Simulation summary

Compound  Case  Functional  Remark  O 1s binding energy shift without final-state effects, relative to the O average in the defect-free film [eV]  Initial-state O 1s core-level shift (CLS) from the same atom's binding energy in the pristine structure [eV]
low-density a-InGaZnO4 (ρ = 4.75 g/cm³)  O atom (bonded to 1 Ga and 2 Zn; 3.28 Å from the defect) at an O vacancy holding one H (charge -1; as H on metal; the missing O was bonded to 2 In and 1 Ga; nearest metals Ga at 1.8 Å, In at 2.2 Å, Zn at 2.7 Å, Ga at 3.0 Å and In at 3.2 Å)  r²SCAN  not checked against measurements; a learned potential made the glass; it may ionize in a larger cell; metals trap two of the electrons, and in HSE06 such forms are almost never as stable as charge +1; without the cell's charged background, about 0.2 eV higher per unit of positive charge; with the core hole its sign may differ  -0.83  0.01